Computed values

[r²SCAN] NdTaO4 in P2/c, (010) surface: surface energy = 0.82 J/m2
[r²SCAN] NaCoTiO4 in Pmmn, no. 59: modulus of rigidity = 49 GPa, Young's modulus (Y) = 125 GPa